Relaxed structures from a DFT study of Se at the Σ5 (210)[001] symmetric tilt grain boundary in bcc Mo

They can include metastable forms and reference structures, such as a clean host or a free molecule. Learned potentials proposed many of the starting structures, and made any amorphous part.

A periodic cell (145 Mo and 1 Se atoms), relaxed in r2SCAN with the first 21 atoms held:
146
Lattice="12.6031 0 0 0 7.0453 0 0 0 26.1918" pbc="T T T"
Mo 9.452 1.679 0
Mo 4.401 1.765 0.131
Mo 6.965 1.769 0.29
Mo 2.405 4.184 1.033
Mo 5.536 4.225 1.046
Mo 8.645 4.182 1.039
Mo 11.814 4.15 1.012
Mo 0.781 6.439 1.406
Mo 10.29 6.401 1.434
Mo 7.126 6.347 1.508
Mo 3.927 6.376 1.476
Mo 11.779 6.347 24.684
Mo 2.375 6.376 24.716
Mo 5.52 6.439 24.786
Mo 8.614 6.401 24.758
Mo 0.765 4.225 25.146
Mo 3.897 4.184 25.158
Mo 7.091 4.15 25.18
Mo 10.26 4.182 25.152
Mo 11.94 1.769 25.902
Mo 1.901 1.765 26.061
Mo 11.81 1.423 2.284
Mo 2.422 1.407 2.367
Mo 5.531 1.389 2.485
Mo 8.659 1.395 2.457
Mo 0.805 3.526 3.026
Mo 10.237 3.531 3.049
Mo 3.973 3.534 3.064
Mo 7.093 3.53 3.093
Mo 2.369 5.664 3.701
Mo 5.525 5.657 3.741
Mo 8.677 5.658 3.734
Mo 11.826 5.67 3.668
Mo 0.791 0.697 4.403
Mo 3.94 0.697 4.442
Mo 10.256 0.693 4.432
Mo 7.101 0.696 4.472
Mo 2.366 2.834 5.133
Mo 11.818 2.837 5.121
Mo 5.52 2.841 5.196
Mo 8.672 2.833 5.184
Mo 0.789 4.939 5.807
Mo 3.943 4.944 5.836
Mo 10.243 4.939 5.837
Mo 7.098 4.944 5.871
Mo 2.361 0.007 6.532
Mo 11.811 0.003 6.52
Mo 5.519 0.001 6.578
Mo 8.671 0.005 6.59
Mo 0.785 2.109 7.232
Mo 3.936 2.11 7.258
Mo 7.09 2.109 7.285
Mo 10.241 2.107 7.256
Mo 2.359 4.219 7.908
Mo 11.811 4.219 7.918
Mo 5.515 4.22 7.975
Mo 8.664 4.216 7.98
Mo 0.778 6.357 8.632
Mo 3.942 6.358 8.66
Mo 7.09 6.35 8.701
Mo 10.225 6.353 8.667
Mo 2.353 1.403 9.368
Mo 5.507 1.391 9.413
Mo 8.655 1.371 9.426
Mo 11.808 1.397 9.37
Mo 0.789 3.529 10
Mo 3.902 3.522 10.024
Mo 10.253 3.506 10.019
Mo 7.066 3.513 10.062
Mo 2.353 5.672 10.617
Mo 11.813 5.657 10.646
Mo 5.476 5.638 10.754
Mo 8.691 5.641 10.82
Mo 0.746 0.722 11.606
Mo 3.962 0.675 11.639
Mo 7.097 0.59 11.728
Mo 10.174 0.62 11.684
Se 8.668 2.745 12.033
Mo 2.339 2.853 12.052
Mo 5.406 2.885 12.064
Mo 11.87 2.899 12.054
Mo 0.901 5.311 12.812
Mo 3.427 5.336 12.996
Mo 11.03 5.441 13.112
Mo 5.912 5.278 13.269
Mo 8.504 5.218 13.369
Mo 7.1 2.792 14.126
Mo 10.217 2.84 14.124
Mo 0.788 2.921 14.112
Mo 3.957 2.884 14.137
Mo 2.335 0.623 14.517
Mo 11.842 0.66 14.497
Mo 8.69 0.636 14.609
Mo 5.491 0.695 14.564
Mo 0.789 5.632 15.382
Mo 3.991 5.65 15.493
Mo 10.214 5.63 15.54
Mo 7.112 5.657 15.556
Mo 2.374 3.529 16.136
Mo 11.799 3.516 16.121
Mo 5.54 3.513 16.158
Mo 8.652 3.494 16.157
Mo 0.794 1.387 16.759
Mo 3.939 1.392 16.802
Mo 7.082 1.39 16.833
Mo 10.247 1.387 16.807
Mo 2.365 6.357 17.51
Mo 5.51 6.353 17.547
Mo 11.825 6.359 17.507
Mo 8.662 6.35 17.551
Mo 0.795 4.221 18.211
Mo 10.24 4.212 18.248
Mo 3.939 4.218 18.253
Mo 7.087 4.211 18.281
Mo 2.362 2.117 18.915
Mo 5.509 2.11 18.945
Mo 8.658 2.105 18.945
Mo 11.813 2.114 18.911
Mo 0.789 0.005 19.607
Mo 3.936 0.006 19.646
Mo 10.233 0.001 19.638
Mo 7.08 0.003 19.679
Mo 2.361 4.944 20.338
Mo 11.813 4.944 20.33
Mo 5.508 4.938 20.372
Mo 8.658 4.938 20.367
Mo 0.782 2.838 20.995
Mo 3.93 2.834 21.047
Mo 10.231 2.834 21.024
Mo 7.078 2.834 21.078
Mo 2.36 0.699 21.739
Mo 11.806 0.696 21.727
Mo 5.505 0.697 21.784
Mo 8.644 0.694 21.769
Mo 0.78 5.658 22.45
Mo 3.929 5.668 22.489
Mo 7.075 5.671 22.529
Mo 10.228 5.657 22.471
Mo 2.333 3.539 23.118
Mo 8.666 3.529 23.149
Mo 11.816 3.529 23.101
Mo 5.494 3.531 23.159
Mo 0.773 1.389 23.709
Mo 10.245 1.396 23.74
Mo 3.876 1.411 23.821
Mo 7.083 1.423 23.917

A periodic cell (145 Mo and 1 Se atoms), relaxed in r2SCAN with the first 21 atoms held:
146
Lattice="12.6031 0 0 0 7.0453 0 0 0 26.1918" pbc="T T T"
Mo 9.452 1.679 0
Mo 4.401 1.765 0.131
Mo 6.965 1.769 0.29
Mo 2.405 4.184 1.033
Mo 5.536 4.225 1.046
Mo 8.645 4.182 1.039
Mo 11.814 4.15 1.012
Mo 0.781 6.439 1.406
Mo 10.29 6.401 1.434
Mo 7.126 6.347 1.508
Mo 3.927 6.376 1.476
Mo 11.779 6.347 24.684
Mo 2.375 6.376 24.716
Mo 5.52 6.439 24.786
Mo 8.614 6.401 24.758
Mo 0.765 4.225 25.146
Mo 3.897 4.184 25.158
Mo 7.091 4.15 25.18
Mo 10.26 4.182 25.152
Mo 11.94 1.769 25.902
Mo 1.901 1.765 26.061
Mo 11.821 1.424 2.283
Mo 2.424 1.41 2.373
Mo 5.533 1.386 2.478
Mo 8.669 1.395 2.453
Mo 0.814 3.533 3.041
Mo 10.249 3.532 3.05
Mo 3.974 3.535 3.064
Mo 7.1 3.526 3.079
Mo 2.374 5.668 3.704
Mo 5.53 5.656 3.736
Mo 8.692 5.657 3.721
Mo 11.839 5.673 3.681
Mo 0.802 0.699 4.421
Mo 3.945 0.698 4.441
Mo 10.276 0.694 4.433
Mo 7.113 0.697 4.454
Mo 11.837 2.835 5.136
Mo 2.374 2.839 5.151
Mo 5.53 2.839 5.176
Mo 8.691 2.837 5.169
Mo 0.802 4.94 5.835
Mo 3.949 4.945 5.835
Mo 7.113 4.946 5.841
Mo 10.271 4.939 5.837
Mo 2.366 0.002 6.55
Mo 5.524 0.009 6.557
Mo 8.703 0.002 6.555
Mo 11.842 0.007 6.556
Mo 0.803 2.109 7.257
Mo 3.949 2.111 7.257
Mo 7.112 2.111 7.256
Mo 10.268 2.108 7.256
Mo 5.532 4.222 7.926
Mo 8.695 4.219 7.94
Mo 2.377 4.22 7.95
Mo 11.84 4.216 7.96
Mo 0.801 6.349 8.677
Mo 3.946 6.358 8.659
Mo 7.115 6.362 8.653
Mo 10.277 6.354 8.667
Mo 2.377 1.389 9.392
Mo 5.53 1.407 9.382
Mo 8.69 1.4 9.389
Mo 11.843 1.368 9.409
Mo 0.821 3.508 10.031
Mo 3.977 3.525 10.022
Mo 7.092 3.534 10.016
Mo 10.24 3.509 10.021
Mo 5.53 5.678 10.626
Mo 2.409 5.641 10.731
Mo 8.679 5.656 10.655
Mo 11.82 5.64 10.827
Mo 3.912 0.685 11.636
Mo 7.14 0.721 11.62
Mo 0.773 0.593 11.717
Mo 10.318 0.624 11.692
Se 11.825 2.757 12.026
Mo 2.462 2.887 12.053
Mo 5.533 2.854 12.056
Mo 8.606 2.909 12.063
Mo 6.95 5.314 12.83
Mo 4.411 5.336 12.986
Mo 9.42 5.458 13.119
Mo 1.923 5.294 13.238
Mo 11.933 5.215 13.379
Mo 0.764 2.799 14.123
Mo 10.245 2.849 14.123
Mo 3.906 2.892 14.134
Mo 7.074 2.921 14.122
Mo 5.522 0.627 14.525
Mo 8.617 0.673 14.513
Mo 11.768 0.647 14.605
Mo 2.373 0.691 14.551
Mo 7.076 5.636 15.398
Mo 3.872 5.649 15.484
Mo 10.24 5.639 15.546
Mo 0.748 5.661 15.542
Mo 2.317 3.517 16.147
Mo 5.483 3.527 16.148
Mo 8.657 3.518 16.134
Mo 11.8 3.5 16.15
Mo 0.771 1.396 16.812
Mo 3.922 1.393 16.798
Mo 7.059 1.387 16.783
Mo 10.204 1.391 16.808
Mo 2.349 6.358 17.529
Mo 5.493 6.355 17.524
Mo 8.626 6.359 17.525
Mo 11.79 6.356 17.538
Mo 7.06 4.221 18.243
Mo 0.767 4.216 18.252
Mo 3.924 4.221 18.252
Mo 10.209 4.215 18.251
Mo 2.348 2.114 18.929
Mo 5.494 2.116 18.933
Mo 8.631 2.116 18.926
Mo 11.788 2.108 18.93
Mo 0.771 0.006 19.637
Mo 3.929 0.007 19.644
Mo 7.06 0.007 19.65
Mo 10.2 0.005 19.64
Mo 11.789 4.946 20.344
Mo 2.351 4.946 20.35
Mo 5.496 4.939 20.36
Mo 8.633 4.942 20.356
Mo 0.766 2.839 21.013
Mo 3.921 2.835 21.046
Mo 10.207 2.837 21.025
Mo 7.063 2.836 21.061
Mo 2.353 0.698 21.749
Mo 11.79 0.696 21.736
Mo 5.497 0.699 21.773
Mo 8.627 0.697 21.761
Mo 0.769 5.657 22.463
Mo 3.924 5.668 22.489
Mo 7.063 5.675 22.516
Mo 10.211 5.66 22.472
Mo 2.328 3.537 23.125
Mo 8.657 3.534 23.14
Mo 11.808 3.528 23.108
Mo 5.49 3.535 23.15
Mo 0.766 1.389 23.713
Mo 10.233 1.399 23.74
Mo 3.873 1.409 23.821
Mo 7.077 1.425 23.913

A periodic cell (145 Mo and 1 Se atoms), relaxed in r2SCAN with the first 21 atoms held:
146
Lattice="12.6031 0 0 0 7.0453 0 0 0 26.1918" pbc="T T T"
Mo 9.452 1.679 0
Mo 4.401 1.765 0.131
Mo 6.965 1.769 0.29
Mo 2.405 4.184 1.033
Mo 5.536 4.225 1.046
Mo 8.645 4.182 1.039
Mo 11.814 4.15 1.012
Mo 0.781 6.439 1.406
Mo 10.29 6.401 1.434
Mo 7.126 6.347 1.508
Mo 3.927 6.376 1.476
Mo 11.779 6.347 24.684
Mo 2.375 6.376 24.716
Mo 5.52 6.439 24.786
Mo 8.614 6.401 24.758
Mo 0.765 4.225 25.146
Mo 3.897 4.184 25.158
Mo 7.091 4.15 25.18
Mo 10.26 4.182 25.152
Mo 11.94 1.769 25.902
Mo 1.901 1.765 26.061
Mo 11.823 1.419 2.278
Mo 2.422 1.406 2.369
Mo 8.665 1.39 2.445
Mo 5.528 1.384 2.475
Mo 0.811 3.529 3.04
Mo 10.244 3.526 3.041
Mo 3.97 3.532 3.065
Mo 7.094 3.522 3.077
Mo 2.37 5.664 3.706
Mo 5.522 5.651 3.727
Mo 8.686 5.652 3.71
Mo 11.837 5.669 3.672
Mo 0.798 0.694 4.418
Mo 3.937 0.694 4.444
Mo 7.104 0.688 4.447
Mo 10.271 0.69 4.424
Mo 2.365 2.829 5.149
Mo 11.834 2.828 5.124
Mo 5.518 2.83 5.17
Mo 8.684 2.826 5.15
Mo 0.797 4.934 5.835
Mo 3.935 4.934 5.838
Mo 7.101 4.937 5.831
Mo 10.264 4.928 5.819
Mo 5.505 0 6.541
Mo 8.696 7.044 6.531
Mo 11.836 7.041 6.535
Mo 2.357 7.04 6.558
Mo 7.099 2.102 7.243
Mo 10.263 2.104 7.249
Mo 0.794 2.109 7.261
Mo 3.931 2.107 7.265
Mo 5.505 4.205 7.913
Mo 8.689 4.202 7.899
Mo 11.83 4.205 7.946
Mo 2.363 4.206 7.965
Mo 7.095 6.324 8.582
Mo 10.274 6.348 8.634
Mo 0.793 6.346 8.674
Mo 3.919 6.352 8.652
Mo 2.36 1.369 9.414
Mo 5.513 1.393 9.378
Mo 8.676 1.394 9.371
Mo 11.826 1.371 9.396
Mo 10.214 3.522 10.041
Mo 7.093 3.573 9.977
Mo 0.787 3.514 10.055
Mo 3.969 3.527 10.058
Mo 5.505 5.656 10.6
Mo 8.687 5.656 10.576
Mo 2.397 5.624 10.794
Mo 11.774 5.629 10.758
Se 7.102 0.782 11.457
Mo 0.794 0.595 11.69
Mo 3.878 0.661 11.663
Mo 10.305 0.677 11.651
Mo 2.391 2.876 12.068
Mo 5.579 2.87 12.061
Mo 8.607 2.885 12.064
Mo 11.781 2.87 12.06
Mo 7.132 5.474 12.71
Mo 9.668 5.302 13.021
Mo 4.61 5.279 13.064
Mo 2.127 5.278 13.343
Mo 12.154 5.285 13.29
Mo 0.791 2.841 14.135
Mo 3.925 2.862 14.134
Mo 10.252 2.875 14.127
Mo 7.083 3.038 14.179
Mo 2.369 0.702 14.585
Mo 5.509 0.67 14.625
Mo 8.666 0.662 14.614
Mo 11.796 0.699 14.567
Mo 7.083 5.675 15.341
Mo 3.913 5.674 15.52
Mo 10.269 5.67 15.496
Mo 0.783 5.676 15.585
Mo 2.347 3.529 16.169
Mo 11.823 3.529 16.16
Mo 5.493 3.552 16.177
Mo 8.669 3.552 16.17
Mo 0.78 1.414 16.82
Mo 3.942 1.406 16.826
Mo 7.08 1.399 16.78
Mo 10.222 1.405 16.809
Mo 8.645 6.367 17.539
Mo 11.802 6.369 17.544
Mo 2.362 6.367 17.551
Mo 5.518 6.366 17.55
Mo 7.081 4.24 18.242
Mo 10.228 4.234 18.249
Mo 0.782 4.226 18.274
Mo 3.935 4.231 18.266
Mo 2.361 2.119 18.945
Mo 5.509 2.125 18.947
Mo 8.647 2.126 18.937
Mo 11.8 2.119 18.934
Mo 0.78 0.013 19.644
Mo 10.211 0.016 19.639
Mo 3.945 0.015 19.66
Mo 7.076 0.017 19.652
Mo 11.799 4.953 20.349
Mo 5.508 4.949 20.377
Mo 2.361 4.951 20.363
Mo 8.648 4.95 20.366
Mo 0.775 2.845 21.021
Mo 10.217 2.845 21.025
Mo 3.932 2.843 21.054
Mo 7.074 2.845 21.064
Mo 11.797 0.702 21.74
Mo 2.361 0.702 21.757
Mo 5.506 0.706 21.783
Mo 8.636 0.704 21.765
Mo 0.777 5.661 22.466
Mo 3.933 5.673 22.496
Mo 7.072 5.68 22.518
Mo 10.218 5.665 22.472
Mo 2.333 3.538 23.131
Mo 8.663 3.537 23.144
Mo 11.813 3.532 23.111
Mo 5.496 3.536 23.159
Mo 0.769 1.391 23.715
Mo 10.239 1.403 23.74
Mo 3.876 1.412 23.823
Mo 7.085 1.426 23.916

A periodic cell (145 Mo and 1 Se atoms), relaxed in r2SCAN with the first 21 atoms held:
146
Lattice="12.6031 0 0 0 7.0453 0 0 0 26.1918" pbc="T T T"
Mo 9.452 1.679 0
Mo 4.401 1.765 0.131
Mo 6.965 1.769 0.29
Mo 2.405 4.184 1.033
Mo 5.536 4.225 1.046
Mo 8.645 4.182 1.039
Mo 11.814 4.15 1.012
Mo 0.781 6.439 1.406
Mo 10.29 6.401 1.434
Mo 7.126 6.347 1.508
Mo 3.927 6.376 1.476
Mo 11.779 6.347 24.684
Mo 2.375 6.376 24.716
Mo 5.52 6.439 24.786
Mo 8.614 6.401 24.758
Mo 0.765 4.225 25.146
Mo 3.897 4.184 25.158
Mo 7.091 4.15 25.18
Mo 10.26 4.182 25.152
Mo 11.94 1.769 25.902
Mo 1.901 1.765 26.061
Mo 11.82 1.419 2.284
Mo 2.429 1.409 2.373
Mo 5.533 1.391 2.49
Mo 8.664 1.395 2.457
Mo 0.811 3.526 3.033
Mo 10.245 3.525 3.047
Mo 3.975 3.538 3.071
Mo 7.096 3.53 3.088
Mo 2.376 5.666 3.712
Mo 5.53 5.657 3.744
Mo 8.687 5.655 3.733
Mo 11.837 5.664 3.67
Mo 0.8 0.694 4.411
Mo 3.948 0.695 4.446
Mo 10.269 0.688 4.429
Mo 7.105 0.694 4.463
Mo 2.376 2.828 5.148
Mo 11.832 2.83 5.133
Mo 5.527 2.841 5.203
Mo 8.682 2.826 5.176
Mo 0.808 4.931 5.816
Mo 3.954 4.94 5.849
Mo 10.255 4.929 5.826
Mo 7.104 4.94 5.862
Mo 2.38 0.002 6.549
Mo 11.833 7.037 6.524
Mo 5.526 0.002 6.588
Mo 8.679 7.044 6.566
Mo 0.804 2.095 7.241
Mo 3.948 2.111 7.275
Mo 7.104 2.11 7.285
Mo 10.254 2.092 7.252
Mo 2.379 4.211 7.938
Mo 11.831 4.177 7.921
Mo 5.529 4.219 7.989
Mo 8.681 4.209 7.955
Mo 0.819 6.346 8.622
Mo 10.235 6.344 8.628
Mo 3.968 6.352 8.672
Mo 7.09 6.353 8.685
Mo 2.37 1.407 9.387
Mo 5.526 1.381 9.433
Mo 8.682 1.404 9.401
Mo 11.83 1.384 9.41
Mo 0.773 3.532 10.01
Mo 10.274 3.522 10.023
Mo 3.944 3.516 10.055
Mo 7.103 3.518 10.066
Se 11.815 5.881 10.604
Mo 2.393 5.641 10.668
Mo 8.672 5.638 10.694
Mo 5.523 5.621 10.835
Mo 3.995 0.635 11.687
Mo 7.049 0.625 11.702
Mo 0.913 0.724 11.66
Mo 10.132 0.713 11.686
Mo 11.825 2.745 12.081
Mo 2.334 2.865 12.057
Mo 5.515 2.899 12.086
Mo 8.7 2.855 12.067
Mo 0.537 5.223 12.764
Mo 10.549 5.2 12.833
Mo 8.074 5.34 13.18
Mo 3 5.367 13.155
Mo 5.531 5.288 13.401
Mo 0.816 2.922 14.123
Mo 3.954 2.864 14.138
Mo 7.059 2.853 14.145
Mo 10.192 2.901 14.134
Mo 11.806 0.604 14.472
Mo 2.326 0.676 14.542
Mo 5.497 0.708 14.601
Mo 8.669 0.677 14.561
Mo 0.787 5.646 15.343
Mo 10.194 5.646 15.376
Mo 3.935 5.665 15.562
Mo 7.067 5.665 15.571
Mo 2.369 3.527 16.149
Mo 11.798 3.527 16.119
Mo 5.5 3.526 16.191
Mo 8.625 3.522 16.163
Mo 0.767 1.382 16.756
Mo 3.922 1.399 16.823
Mo 7.072 1.397 16.835
Mo 10.223 1.379 16.773
Mo 2.335 6.361 17.514
Mo 8.657 6.357 17.531
Mo 11.798 6.357 17.484
Mo 5.499 6.357 17.564
Mo 0.771 4.228 18.198
Mo 10.225 4.227 18.21
Mo 3.925 4.221 18.274
Mo 7.075 4.218 18.289
Mo 2.344 2.116 18.921
Mo 8.647 2.112 18.936
Mo 11.796 2.115 18.898
Mo 5.497 2.108 18.96
Mo 0.768 0.006 19.6
Mo 10.22 0.004 19.614
Mo 3.92 0.007 19.659
Mo 7.076 0.005 19.678
Mo 2.345 4.947 20.344
Mo 11.797 4.947 20.319
Mo 5.499 4.94 20.381
Mo 8.65 4.942 20.36
Mo 0.767 2.841 20.989
Mo 10.22 2.839 21.008
Mo 3.918 2.837 21.053
Mo 7.071 2.834 21.079
Mo 2.349 0.7 21.743
Mo 11.796 0.699 21.719
Mo 5.498 0.697 21.79
Mo 8.639 0.696 21.764
Mo 0.77 5.659 22.444
Mo 3.922 5.666 22.494
Mo 7.071 5.671 22.526
Mo 10.222 5.66 22.462
Mo 2.326 3.537 23.121
Mo 8.664 3.532 23.144
Mo 11.811 3.532 23.097
Mo 5.49 3.529 23.164
Mo 0.765 1.389 23.706
Mo 10.24 1.398 23.736
Mo 3.869 1.41 23.82
Mo 7.082 1.423 23.916

A slab (145 Mo and 1 Se atoms), relaxed in r2SCAN with the first 21 atoms held:
146
Lattice="12.6031 0 0 0 7.0453 0 0 0 38.36" pbc="T T F"
Mo 2.376 6.385 17.696
Mo 5.518 6.445 17.735
Mo 8.611 6.407 17.716
Mo 11.773 6.369 17.674
Mo 0.765 4.234 18.107
Mo 3.894 4.19 18.112
Mo 7.087 4.167 18.13
Mo 10.257 4.192 18.113
Mo 11.947 1.785 18.876
Mo 1.913 1.766 19.008
Mo 9.458 1.677 19.153
Mo 4.397 1.759 19.28
Mo 6.964 1.787 19.431
Mo 2.398 4.194 20.187
Mo 5.528 4.236 20.19
Mo 8.638 4.195 20.188
Mo 11.805 4.174 20.171
Mo 0.776 6.447 20.563
Mo 3.915 6.391 20.597
Mo 7.118 6.372 20.633
Mo 10.282 6.41 20.575
Se 11.793 4.962 6.413
Mo 5.498 4.836 6.534
Mo 3.951 2.837 7.115
Mo 7.04 2.833 7.116
Mo 0.738 2.827 7.165
Mo 10.242 2.825 7.167
Mo 2.346 0.743 7.744
Mo 5.494 0.84 7.689
Mo 11.794 0.814 7.65
Mo 8.641 0.743 7.752
Mo 3.941 5.638 8.34
Mo 7.048 5.634 8.344
Mo 0.822 5.707 8.353
Mo 10.163 5.704 8.357
Mo 5.494 3.522 9.129
Mo 11.794 3.528 9.081
Mo 2.35 3.563 9.064
Mo 8.637 3.562 9.073
Mo 0.767 1.402 9.766
Mo 3.908 1.405 9.784
Mo 7.079 1.404 9.791
Mo 10.217 1.4 9.773
Mo 11.794 6.35 10.437
Mo 5.494 6.346 10.466
Mo 2.35 6.353 10.502
Mo 8.636 6.351 10.512
Mo 3.918 4.246 11.204
Mo 7.07 4.244 11.213
Mo 10.212 4.25 11.182
Mo 0.773 4.251 11.173
Mo 2.346 2.136 11.892
Mo 5.495 2.121 11.919
Mo 8.641 2.135 11.901
Mo 11.793 2.123 11.878
Mo 0.772 0.02 12.576
Mo 3.923 0.022 12.612
Mo 7.069 0.022 12.629
Mo 10.21 0.019 12.585
Mo 2.346 4.96 13.315
Mo 5.495 4.96 13.319
Mo 8.64 4.954 13.328
Mo 11.793 4.968 13.284
Mo 0.767 2.856 13.959
Mo 3.919 2.854 14.005
Mo 7.069 2.853 14.026
Mo 10.217 2.852 13.976
Mo 2.35 0.713 14.707
Mo 5.497 0.71 14.74
Mo 8.633 0.71 14.723
Mo 11.793 0.712 14.701
Mo 0.769 5.674 15.413
Mo 3.922 5.68 15.446
Mo 10.216 5.675 15.424
Mo 7.067 5.686 15.473
Mo 5.488 3.548 16.106
Mo 8.66 3.546 16.104
Mo 2.324 3.551 16.084
Mo 11.807 3.552 16.067
Mo 0.765 1.405 16.669
Mo 10.24 1.411 16.7
Mo 3.876 1.42 16.772
Mo 7.083 1.434 16.864
Mo 11.807 1.436 21.444
Mo 2.417 1.422 21.523
Mo 5.529 1.41 21.633
Mo 8.655 1.415 21.605
Mo 0.802 3.542 22.181
Mo 7.088 3.55 22.226
Mo 3.967 3.556 22.212
Mo 10.234 3.551 22.196
Mo 11.829 5.687 22.835
Mo 2.368 5.682 22.859
Mo 5.521 5.677 22.888
Mo 8.68 5.678 22.877
Mo 0.795 0.711 23.564
Mo 3.939 0.712 23.581
Mo 7.102 0.714 23.604
Mo 10.263 0.71 23.569
Mo 2.37 2.856 24.297
Mo 5.522 2.863 24.341
Mo 8.679 2.859 24.326
Mo 11.828 2.854 24.279
Mo 0.795 4.948 24.96
Mo 3.942 4.964 24.992
Mo 7.101 4.962 24.993
Mo 10.257 4.959 24.982
Mo 2.364 0.029 25.695
Mo 5.521 0.026 25.722
Mo 8.682 0.025 25.715
Mo 11.832 0.029 25.681
Mo 0.797 2.135 26.387
Mo 3.942 2.124 26.401
Mo 7.101 2.132 26.417
Mo 10.257 2.123 26.395
Mo 2.371 4.254 27.1
Mo 5.529 4.255 27.125
Mo 8.672 4.253 27.118
Mo 11.826 4.253 27.092
Mo 0.796 6.348 27.772
Mo 7.101 6.346 27.824
Mo 3.958 6.352 27.829
Mo 10.241 6.35 27.822
Mo 2.376 1.409 28.536
Mo 5.535 1.426 28.535
Mo 8.666 1.425 28.53
Mo 11.822 1.407 28.531
Mo 0.798 3.533 29.183
Mo 3.951 3.527 29.197
Mo 10.248 3.526 29.192
Mo 7.1 3.569 29.246
Mo 2.378 5.656 29.972
Mo 5.527 5.699 29.958
Mo 8.673 5.698 29.953
Mo 11.82 5.654 29.968
Mo 0.797 0.771 30.572
Mo 3.967 0.805 30.61
Mo 7.1 0.767 30.575
Mo 10.231 0.804 30.605
Mo 5.474 2.874 31.192
Mo 8.726 2.873 31.19
Mo 2.351 2.885 31.272
Mo 11.846 2.882 31.269
Mo 3.909 4.893 31.801
Mo 10.29 4.894 31.797
Mo 0.795 4.777 31.854

A slab (146 Mo and 1 Se atoms), relaxed in r2SCAN with the first 21 atoms held:
147
Lattice="12.6031 0 0 0 7.0453 0 0 0 38.36" pbc="T T F"
Mo 2.376 6.385 17.696
Mo 5.518 6.445 17.735
Mo 8.611 6.407 17.716
Mo 11.773 6.369 17.674
Mo 0.765 4.234 18.107
Mo 3.894 4.19 18.112
Mo 7.087 4.167 18.13
Mo 10.257 4.192 18.113
Mo 11.947 1.785 18.876
Mo 1.913 1.766 19.008
Mo 9.458 1.677 19.153
Mo 4.397 1.759 19.28
Mo 6.964 1.787 19.431
Mo 2.398 4.194 20.187
Mo 5.528 4.236 20.19
Mo 8.638 4.195 20.188
Mo 11.805 4.174 20.171
Mo 0.776 6.447 20.563
Mo 3.915 6.391 20.597
Mo 7.118 6.372 20.633
Mo 10.282 6.41 20.575
Mo 5.481 4.864 6.5
Mo 8.65 4.862 6.497
Mo 0.768 2.693 7.139
Mo 3.972 2.866 7.113
Mo 7.067 2.87 7.06
Mo 10.162 2.868 7.109
Mo 2.329 0.793 7.702
Mo 5.486 0.787 7.721
Mo 8.65 0.786 7.716
Mo 11.809 0.794 7.699
Mo 7.067 5.639 8.32
Mo 3.933 5.657 8.335
Mo 10.203 5.659 8.33
Mo 0.767 5.75 8.42
Mo 2.341 3.553 9.048
Mo 11.796 3.555 9.044
Mo 5.494 3.531 9.12
Mo 8.642 3.53 9.116
Mo 0.767 1.428 9.794
Mo 3.904 1.417 9.778
Mo 7.067 1.398 9.782
Mo 10.232 1.417 9.771
Mo 2.331 6.35 10.459
Mo 5.479 6.35 10.503
Mo 8.656 6.35 10.497
Mo 11.806 6.35 10.455
Mo 0.767 4.241 11.176
Mo 3.912 4.248 11.189
Mo 10.224 4.249 11.18
Mo 7.067 4.251 11.216
Mo 2.347 2.129 11.891
Mo 5.497 2.129 11.915
Mo 8.637 2.128 11.91
Mo 11.792 2.128 11.886
Mo 0.77 0.018 12.575
Mo 3.926 0.021 12.603
Mo 7.065 0.027 12.628
Mo 10.208 0.021 12.59
Mo 2.346 4.964 13.306
Mo 5.496 4.954 13.329
Mo 8.637 4.955 13.322
Mo 11.792 4.964 13.296
Mo 0.768 2.857 13.96
Mo 3.921 2.855 13.999
Mo 7.066 2.85 14.027
Mo 10.214 2.857 13.978
Mo 2.351 0.713 14.714
Mo 5.496 0.711 14.736
Mo 8.633 0.708 14.724
Mo 11.792 0.713 14.699
Mo 0.769 5.675 15.411
Mo 3.923 5.681 15.441
Mo 10.214 5.675 15.427
Mo 7.065 5.686 15.47
Mo 5.486 3.545 16.111
Mo 8.659 3.547 16.103
Mo 2.324 3.555 16.085
Mo 11.808 3.551 16.071
Mo 0.764 1.407 16.666
Mo 10.239 1.411 16.7
Mo 3.874 1.421 16.77
Mo 7.082 1.432 16.865
Mo 11.807 1.436 21.444
Mo 2.417 1.421 21.524
Mo 5.528 1.41 21.633
Mo 8.655 1.414 21.603
Mo 0.802 3.543 22.182
Mo 7.088 3.549 22.226
Mo 3.967 3.557 22.214
Mo 10.234 3.551 22.196
Mo 11.83 5.687 22.834
Mo 2.368 5.681 22.863
Mo 5.52 5.676 22.887
Mo 8.679 5.679 22.874
Mo 0.796 0.711 23.567
Mo 3.938 0.712 23.584
Mo 7.1 0.714 23.603
Mo 10.263 0.71 23.567
Mo 2.37 2.853 24.301
Mo 5.52 2.863 24.343
Mo 8.679 2.859 24.321
Mo 11.83 2.854 24.279
Mo 0.798 4.947 24.964
Mo 3.939 4.962 24.997
Mo 7.099 4.962 24.992
Mo 10.259 4.959 24.979
Mo 2.365 0.03 25.702
Mo 5.518 0.023 25.718
Mo 8.682 0.025 25.71
Mo 11.835 0.028 25.676
Mo 0.797 2.14 26.394
Mo 3.941 2.128 26.41
Mo 7.1 2.135 26.413
Mo 10.257 2.125 26.389
Mo 2.374 4.252 27.111
Mo 5.526 4.256 27.127
Mo 8.671 4.253 27.116
Mo 11.829 4.255 27.092
Mo 7.107 6.343 27.816
Mo 10.239 6.347 27.813
Mo 0.787 6.357 27.771
Mo 3.967 6.36 27.83
Mo 2.376 1.406 28.549
Mo 5.554 1.427 28.514
Mo 8.668 1.423 28.529
Mo 11.804 1.413 28.509
Mo 0.793 3.514 29.213
Mo 3.961 3.498 29.235
Mo 10.25 3.523 29.187
Mo 7.102 3.567 29.251
Mo 2.376 5.626 29.912
Mo 5.541 5.701 29.941
Mo 8.672 5.692 29.957
Mo 11.809 5.656 29.955
Mo 0.763 0.732 30.618
Mo 7.102 0.76 30.553
Mo 10.238 0.807 30.579
Mo 3.994 0.774 30.669
Mo 5.487 2.855 31.191
Mo 8.741 2.875 31.187
Mo 2.34 2.896 31.35
Mo 11.842 2.893 31.266
Mo 0.86 4.896 31.85
Mo 10.303 4.865 31.805
Mo 3.848 4.971 31.801
Se 2.353 0.111 32.611
